{"formula": "MgCdZnTe₃", "sg": "Cm", "xc": "r2SCAN+D3(BJ)", "formation enthalpy [eV atom⁻¹]": -0.7}
{"formula": "Hg₃CdSe₂Te₂", "sg": "Pmm2", "xc": "r2SCAN meta-GGA", "remark": "without LO-TO splitting", "ω_max(Γ) [cm-1]": 168}